DFT results

According to r2SCAN+rVV10, a shorted capacitor of polar (Pca21) HfO2 (001) between Mo(110) electrodes (8 cation planes thick, bcc Mo strained to fit the film, abrupt single-domain model, polarization counted from cubic fluorite, with 1/2 O added and 1/2 H added for each outermost cation at its top interface, polarized toward the top interface, planes counted from the interface that the polarization points away from) (remark: not checked against measurements) has a DOS at the Fermi level in cation layer 1 of 0.092 per eV per cation, a DOS at the Fermi level in cation layer 2 of 0.0054 per eV per cation, a DOS at the Fermi level in cation layer 3 of 0.00029 per eV per cation, a DOS at the Fermi level in cation layer 4 of 2e-05 per eV per cation, a DOS at the Fermi level in cation layer 5 of 2.6e-05 per eV per cation and a DOS at the Fermi level in cation layer 6 of 0.00037 per eV per cation.
According to r2SCAN+rVV10, a shorted capacitor of monoclinic (P21/c) HfO<sub>2</sub> (001) between O-ended IrO<sub>2</sub>(100) electrodes (8 cation planes thick, clamped to the polar phase's lattice, twofold axis a along the polar phase's long axis, rutile IrO2 strained to fit the film, abrupt single-domain model, planes counted from an interface, mean of both sides) (remark: not checked against measurements; the electrode is strained by up to 5.1%; an electrode reconstructed) has a DOS at the Fermi level in cation layer 1 of 0.0485 per eV per cation, a DOS at the Fermi level in cation layer 2 of 0.00205 per eV per cation, a DOS at the Fermi level in cation layer 3 of 0.000195 per eV per cation and a DOS at the Fermi level in cation layer 4 of 1.65e-05 per eV per cation.
At the r2SCAN+rVV10 level, a shorted capacitor of polar (Pca21) ZrO2 (001) between CoAl(110) electrodes (8 cation planes thick, CsCl-type CoAl strained to fit the film, abrupt single-domain model, polarization counted from cubic fluorite, polarized from bottom to top, with one O moved from the film's outermost layer into the electrode at the top interface, one per 80 Å², neutral cell, planes counted from the interface that the polarization points away from) (remark: not checked against measurements; the electrode is strained by up to 6.5%) shows a DOS at the Fermi level in cation layer 1 of 0.037 per eV per cation, a DOS at the Fermi level in cation layer 2 of 0.0027 per eV per cation, a DOS at the Fermi level in cation layer 3 of 0.00012 per eV per cation, a DOS at the Fermi level in cation layer 4 of 1.1e-05 per eV per cation, a DOS at the Fermi level in cation layer 5 of 2.9e-05 per eV per cation and a DOS at the Fermi level in cation layer 6 of 0.00032 per eV per cation.
According to r2SCAN+rVV10, a shorted capacitor of tetragonal (P4mm) PbTiO3 (001) on SrO-ended SrRuO3(001) and under Ir(001) (17 cation planes thick, ending in TiO2, cubic perovskite SrRuO3 and fcc Ir strained to fit the film, abrupt single-domain model, polarized away from the top interface, planes counted from the interface that the polarization points away from) (remark: not checked against measurements) has a DOS at the Fermi level in cation layer 1 of 0.14 per eV per cation, a DOS at the Fermi level in cation layer 2 of 0.0048 per eV per cation, a DOS at the Fermi level in cation layer 3 of 0.0039 per eV per cation, a DOS at the Fermi level in cation layer 4 of 0.00027 per eV per cation, a DOS at the Fermi level in cation layer 5 of 0.00015 per eV per cation and a DOS at the Fermi level in cation layer 6 of 2.9e-05 per eV per cation.
At the r2SCAN+rVV10 level, wurtzite Al<sub>0.86</sub>B<sub>0.14</sub>N(0001) sandwiched between short-circuited Ti(0001) electrodes (8 ML (cation planes), minority cation in zigzag chains, hcp Ti strained in-plane to the film, single domain, plane index counted from the interface P points away from) (remark: not checked against measurements; an electrode reconstructed; an interface reacted) shows a DOS at the Fermi level in cation layer 1 of 0.017 per eV per cation, a DOS at the Fermi level in cation layer 2 of 0.0013 per eV per cation, a DOS at the Fermi level in cation layer 3 of 0.00012 per eV per cation, a DOS at the Fermi level in cation layer 4 of 2.5e-05 per eV per cation, a DOS at the Fermi level in cation layer 5 of 7e-05 per eV per cation and a DOS at the Fermi level in cation layer 6 of 0.00070 per eV per cation.
At the r2SCAN+rVV10 level, a zero-bias junction of w-Al<sub>0.67</sub>Sc<sub>0.33</sub>N(0001) with Ti-terminated TiN(111) on both sides (8 cation planes thick, ordered alloy with zigzag chains of the rarer cation, rock-salt TiN strained to fit the film, single domain, with Ga in place of all the outermost cations at its top interface, polarized away from the top interface, planes counted from the interface that the polarization points away from) (remark: not checked against measurements; the electrode is strained by up to 5.6%; an interface reacted) shows a DOS at the Fermi level in cation layer 1 of 0.056 per eV per cation, a DOS at the Fermi level in cation layer 2 of 0.028 per eV per cation, a DOS at the Fermi level in cation layer 3 of 0.012 per eV per cation, a DOS at the Fermi level in cation layer 4 of 0.0025 per eV per cation, a DOS at the Fermi level in cation layer 5 of 0.00052 per eV per cation and a DOS at the Fermi level in cation layer 6 of 0.0010 per eV per cation.
At the r2SCAN+rVV10 level, a shorted capacitor of wurtzite Al0.67Sc0.33N (0001) between Pt(111) electrodes (8 cation planes thick, ordered alloy with zigzag chains of the rarer cation, fcc Pt strained to fit the film, abrupt single-domain model, with Sc in place of all the outermost cations at its top interface, polarized toward the top interface, planes counted from the interface that the polarization points away from) (remark: not checked against measurements) shows a DOS at the Fermi level in cation layer 1 of 0.022 per eV per cation, a DOS at the Fermi level in cation layer 2 of 0.0024 per eV per cation, a DOS at the Fermi level in cation layer 3 of 0.00033 per eV per cation, a DOS at the Fermi level in cation layer 4 of 8.2e-05 per eV per cation, a DOS at the Fermi level in cation layer 5 of 0.00015 per eV per cation and a DOS at the Fermi level in cation layer 6 of 0.00064 per eV per cation.
According to r2SCAN+rVV10, a shorted PbZr<sub>0.5</sub>Ti<sub>0.5</sub>O<sub>3</sub>-based FeCAP (P4mm phase, (001) orientation) with Pd(001) electrodes (17 cation planes thick, ending in (Zr,Ti)O2, ordered alloy, fcc Pd strained to fit the film, abrupt single-domain model, planes counted from the interface that the polarization points away from) (remark: not checked against measurements) has a DOS at the Fermi level in cation layer 1 of 0.046 per eV per cation, a DOS at the Fermi level in cation layer 2 of 0.0052 per eV per cation, a DOS at the Fermi level in cation layer 3 of 0.0010 per eV per cation, a DOS at the Fermi level in cation layer 4 of 0.00021 per eV per cation, a DOS at the Fermi level in cation layer 5 of 2.3e-05 per eV per cation and a DOS at the Fermi level in cation layer 6 of 1.4e-05 per eV per cation.
At the r2SCAN+rVV10 level, (0001)-oriented wurtzite Al<sub>0.86</sub>Sc<sub>0.14</sub>N between shorted (111)-oriented nickel electrodes (8 cation layers thick, ordered alloy with zigzag minority-cation chains, fcc Ni strained to match the film, abrupt interfaces, single domain, layers numbered from the interface the polarization points away from) (remark: not checked against measurements) shows a DOS at the Fermi level in cation layer 1 of 0.010 per eV per cation, a DOS at the Fermi level in cation layer 2 of 0.0017 per eV per cation, a DOS at the Fermi level in cation layer 3 of 0.00015 per eV per cation, a DOS at the Fermi level in cation layer 4 of 3.4e-05 per eV per cation, a DOS at the Fermi level in cation layer 5 of 0.00010 per eV per cation and a DOS at the Fermi level in cation layer 6 of 0.00056 per eV per cation.
According to r2SCAN+rVV10, a shorted capacitor of polar (Pca21) Hf0.5Zr0.5O2 (001) between W(110) electrodes (8 cation planes thick, ordered alloy, bcc W strained to fit the film, abrupt single-domain model, polarization counted from cubic fluorite, with Mo in place of the metal of the electrode's first plane at its top interface, polarized toward the top interface, planes counted from the interface that the polarization points away from) (remark: not checked against measurements) has a DOS at the Fermi level in cation layer 1 of 0.11 per eV per cation, a DOS at the Fermi level in cation layer 2 of 0.0068 per eV per cation, a DOS at the Fermi level in cation layer 3 of 0.00034 per eV per cation, a DOS at the Fermi level in cation layer 4 of 2.9e-05 per eV per cation, a DOS at the Fermi level in cation layer 5 of 6e-05 per eV per cation and a DOS at the Fermi level in cation layer 6 of 0.00081 per eV per cation.
At the r2SCAN+rVV10 level, a zero-bias junction of w-Zn<sub>0.67</sub>Mg<sub>0.33</sub>O(0001) with Ir-terminated IrAl(001) on both sides (8 cation layers, ordered alloy with the minority cation in zigzag chains, CsCl-structure IrAl electrodes strained to the film's in-plane lattice, abrupt interfaces, single domain, layer 1 at the interface the polarization points away from) (remark: not checked against measurements; the electrode is strained by up to 6.2%) shows a DOS at the Fermi level in cation layer 1 of 0.012 per eV per cation, a DOS at the Fermi level in cation layer 2 of 0.00062 per eV per cation, a DOS at the Fermi level in cation layer 3 of 8.5e-05 per eV per cation, a DOS at the Fermi level in cation layer 4 of 2.2e-05 per eV per cation, a DOS at the Fermi level in cation layer 5 of 5.3e-05 per eV per cation and a DOS at the Fermi level in cation layer 6 of 0.0011 per eV per cation.